Within harmonic transition-state theory on RPBE//rev-vdW-DF2, the reaction Ir(EtCp)(cod)* + O* → Ir(cyclo[C(CHCH3)CHCHCHCH])(cod)* + OH* on Ir(111) (cod: 1,5-cyclooctadiene) is found to have a log₁₀(k_1/s⁻¹), forward step, per site with θ = 1 for each adsorbed reactant, T = 200 °C of 0.7, a log₁₀(k_1/s⁻¹), forward step, per site with θ = 1 for each adsorbed reactant, T = 300 °C of 3.0, a log₁₀(k_1/s⁻¹), forward step, per site with θ = 1 for each adsorbed reactant, T = 400 °C of 4.6 and a log10 of the reverse reaction rate per site in s⁻¹ at unit coverages and 300 °C of -4.5.
An ordered monolayer of the carboxylic acid C11H5F17O2 (R-COOH → RCOO* + H*, R = 1H,1H,2H,2H-perfluorodecyl, H* on a surface anion) on bare monoclinic HfO2(001) (1.9 molecules per nm², 1 per cell) was studied in optB88-vdW on rev-vdW-DF2 geometries (remark: not checked against measurements; includes a rearrangement of the surface), where its ΔE_rxn per molecule (vs uncoated surface + gas, negative if favourable) equals -3.99 eV.
A Zn atom (bonded to 4 O and 1 H; to 4 O without the defect; 2.01 Å from the defect) at interstitial H (charge -1; as H on metal; nearest metals Zn at 1.7 Å, Zn at 2.0 Å, Zn at 2.2 Å, Zn at 3.0 Å and Ga at 3.2 Å) in amorphous Ga-Zn oxide (Ga:Zn = 1:5) was studied in HSE06 on r2SCAN geometries (remark: such values missed their lab check; a learned potential made the glass; usually not the lowest form at this charge), where its C_Q(⁶⁷Zn) equals -26.2 MHz.
the Cu_Ir defect 0.6 Å beneath the Si-terminated (011) surface of IrSi (axes b < a < c) was studied in RPBE on rescaled rev-vdW-DF2 geometries (remark: the same calculation in rev-vdW-DF2 missed its lab check on pure metals), where its E_sub (Cu replacing Ir, solid Cu and Ir as references) equals 0.67 eV and its segregation energy relative to the equivalent site 3.5 Å below the surface (negative if this site is favored) equals -0.04 eV.
Within HSE06 on r2SCAN geometries, an O atom (bonded to 1 In and 3 Zn; to 2 In and 1 Zn without the defect; 3.42 Å from the defect) at interstitial H (charge -1; as a hydroxyl; nearest metals Ga at 2.5 Å, Zn at 2.7 Å, In at 3.0 Å, In at 3.2 Å and Zn at 3.6 Å) in amorphous InGaZnO4 (remark: such values missed their lab check; a learned potential made the glass; metals trap two of the electrons, and in HSE06 such forms are almost never as stable as charge +1; includes a lasting rearrangement of the glass) is found to have a ¹⁷O quadrupole coupling C_Q (eQV_zz/h) of -1.88 MHz.
the reaction MoCl* → Mo* + Cl* on Mo(110) precovered with 23.2 B per nm² (1.12 nm² cell) was studied in optB88-vdW//rev-vdW-DF2 (remark: the same calculation in rev-vdW-DF2 missed its lab check on clean surfaces' barriers), where its activation energy from the adsorbed reactant equals 1.90 eV, its reverse activation barrier from the separately adsorbed products equals 0.46 eV and its transition-state energy relative to that on the clean surface, both referenced to the gas phase equals -0.31 eV.
A H_P center in InP (charge +2, H relaxed off the site) was studied in HSE06 (partly with r2SCAN force constants) + T-matrix (remark: not checked against measurements; the defect's scattering is probably a little low; a weak resonance can come from the cell's size), where its resonant frequency of phonon–defect scattering equals 1.2 THz.
Within DFT (r2SCAN), an O atom (bonded to 2 In and 2 Zn; to 2 In and 1 Zn without the defect; 3.32 Å from the defect) at an O vacancy (charge +2; the missing O was bonded to 1 In and 3 Zn; nearest metals Zn at 1.8 Å, Zn at 2.4 Å, Zn at 2.5 Å, Zn at 2.9 Å and In at 3.2 Å) in amorphous mixed oxide of indium, gallium and zinc in the atomic proportions 5:1:6 (remark: such values missed their lab check; a learned potential made the glass) is found to have a ¹⁷O quadrupole coupling C_Q (eQV_zz/h) of -2.24 MHz and a quadrupole asymmetry parameter η of 0.72.